tetragonal Tl2PtCl4Br2 (space group I4/mmm), (101) surface, film thickness 22.8 Å by HISS (remark: doubtful: it includes the strain energy of another functional's geometry) → surface energy γ 0.05 J m-2
trigonal HgZn2S2Te (space group P3m1), S-site Cl (next to 1 Hg and 3 Zn), on 1 of 8 sublattice sites by r²SCAN → computed HOMO-LUMO gap 0.000 eV
CdHgC4N4Se4 (space group P1), I substituting for Se, 1 in 8 by r²SCAN → cell parameter a 4.702 angstrom, b lattice parameter 8.843 angstrom, c 8.846 angstrom, mean shortest interatomic distance from the doping site 2.025 angstrom, relative change in mean atomic volume 5.114 %
hexagonal Nb4SnC2S (space group P-6m2), (11-20) surface, film thickness 8.1 Å by HISS (remark: doubtful: it includes the strain energy of another functional's geometry) → surface energy γ 2.25 J m-2
In2PbF4, neutral Pb vacancy in a sheet, 28-atom cell by LDA → computed largest energy gap near the Fermi level 2.324 eV, computed HOMO-LUMO gap 0.000 eV
orthorhombic Ta5Ru6Cu (space group Immm), neutral H at an interstitial site, 24-atom supercell by PBEsol → DOS near EF (about ±0.4 eV) 0.574 states/eV per atom
tetragonal Cu3In (space group I4/mmm), (100) surface, film thickness 7.6 Å by HSE06 (remark: doubtful) → WF 4.37 eV
cubic CaYIr (space group F-43m), (110) surface, film thickness 16.6 Å by PET-MAD-S 1.6+D3(BJ) (machine-learned potential) → surface energy γ 1.10 J m-2
orthorhombic VCr5 (space group Cmmm) by TM → DOS near EF (about ±0.2 eV) 0.560 states/eV per atom
BiAs3S6 (space group P21/m) by PET-OMAD-S+D3(BJ) (machine-learned potential) → min. optical phonon freq. at Γ (imag. as negative) 38.90 cm-1
hexagonal UCuGa (space group P63/mmc) by r²SCAN → DOS near EF (about ±0.2 eV) 0.893 states/eV per atom, spin polarization P close to the Fermi level 48.31 %, maximum local spin moment 2.644 Bohr magnetons
triclinic Sn4Si4C5Ge3 (space group P1), neutral Si-on-C antisite (site 3 of 5), 32-atom supercell by HSE12s → DOS near EF (about ±0.4 eV) 0.075 states/eV per atom